| Compound | Space group | System | Theory | Result | expt. |
|---|---|---|---|---|---|
| BeZr4Ta2Br12 | P-1 | - | r2SCAN+rVV10 | ρ_calc 5.71 g/cc; energy above the convex hull of competing phases 142 meV per atom; cohesive energy Ec 4.50 eV/atom | - |
| ZrCoNiGaAl4 | I4mm | - | DFT-r2SCAN | G-modulus 97 GPa; tensile modulus 232 GPa | - |
| Ta4SeS | P4/nmm | - | DFT (LDA) | bulk modulus B0 105 GPa | - |
| cubic iron (Fe) | Im-3m, No. 229 | no spin | DFT-r2SCAN | ρ_calc 9.14 g/cc; cohesive energy Ec 3.61 eV/atom; electronic DOS g(EF) 2.646 per eV per atom | Fe (Im-3m): cohesive energy 416.3 kJ/mol (enthalpy of atomization); Fe (bc cubic, Im-3m): density 7.86 g/cm³ (293 K) |